Calculated properties

LAK ΔSCF on r2SCAN geometries gives an O atom (neighbours Zn at 1.94 Å (which has 4 O), In at 2.15 Å (5 O), Zn at 2.16 Å (5 O), In at 2.24 Å (5 O); 3.34 Å from the defect) at an O vacancy holding one H (charge +1; as H on metal; the missing O was bonded to 1 In and 2 Zn; nearest metals Zn at 2.0 Å, Zn at 2.2 Å, In at 2.5 Å, Zn at 3.0 Å and In at 3.1 Å) in amorphous In-Ga-Zn oxide (In:Ga:Zn = 2:1:3) (remark: not checked against measurements; a learned potential made the glass; without the cell's charged background, about 0.2 eV higher per unit of positive charge) a core-level O 1s binding-energy shift (relative to its element's mean in the defect-free film) of -0.33 eV.
GGA-PBEsol gives the bcc Mo(110) / bcc W(110) junction (listed from the bottom up, strained by up to 0.3%, each crystal's close-packed rows turned from the last one's by 32°) (remark: the same calculation in r2SCAN missed its lab check; an idealized interface) a work of adhesion (between the lower Mo and the upper W) of 5.51 J/m².
r2SCAN on HSE06 geometries predicts that a nearest-neighbor N_O–V_O pair in wurtzite ZnO (charge 0, spin 1/2, about Cs symmetry, nucleus: O with 4 Zn at 1.94 to 1.99 Å, 1.94 Å from the atom with the most spin, mean of 2 alike, the higher in isotropic coupling's size of 2 such) (remark: this charge is never the stable one) has a quadrupole coupling eQVzz/h of ¹⁷O of -0.86 MHz and a net spin on the atom (in its Voronoi cell) of 0.026 electrons.
r²SCAN gives the L12 Al3Sc(111) / 7 atomic planes of N-terminated rock-salt TiN(111) / L12 Al3Sc(111) junction (listed from the bottom up, matched at 1:4:1 surface cells, strained by up to 2.3%, close-packed rows parallel, the two leads aligned) (remark: an idealized interface) an interlayer spacing (between the TiN and the upper Al3Sc) of 1.14 Å, a shortest N-Al distance (between the TiN and the upper Al3Sc) of 1.99 Å, a shortest N-Sc distance (between the TiN and the upper Al3Sc) of 2.17 Å, a shortest Ti-Al distance (between the TiN and the upper Al3Sc) of 2.95 Å and a shortest Ti-Sc distance (between the TiN and the upper Al3Sc) of 3.09 Å.
HSE06 gives hydrogen interstitial (H_i) in a-In-Ga-Zn-O with In:Ga:Zn = 5:1:6 (remark: a learned potential made the glass; not checked against measurements; some of its traps are shallow in r2SCAN, and may ionise in a larger cell) a standard deviation over sites of the energy as a hydroxyl beside two trapped electrons less that as a hydride (charge -1) of 0.42 eV.
ωB97M-V//ωB97X-D3(BJ) gives the homogeneous gas reaction in which Ir(CH2CHCH2)(CO)3 oxidatively adds Si2H6 to afford Ir(CH2CHCH2)(SiH3)2(CO)3 (remark: this method missed its lab check on transition metals' reaction enthalpies) a reaction enthalpy at 298 K of -91.1 kJ/mol, a Gibbs energy of reaction at 100 °C and 1 bar of -32.4 kJ/mol, a Gibbs energy of reaction at 200 °C and 1 bar of -16.1 kJ/mol, a Gibbs energy of reaction at 300 °C and 1 bar of 0.1 kJ/mol and a Gibbs energy of reaction at 400 °C and 1 bar of 16.3 kJ/mol.
optB88-vdW//rev-vdW-DF2 predicts that tetragonal Ta4N5 [I4/m] (remark: not checked against measurements) has a formation energy of -1.27 eV per atom.
r²SCAN predicts that the Si-site vacancy at the Rh/Si-terminated (100) facet of RhSi (B20) (ideal cut, lowest-energy termination) (remark: not checked against measurements) has an effective formation energy (against the bulk, stoichiometric crystal at 300 °C) of 0.60 eV.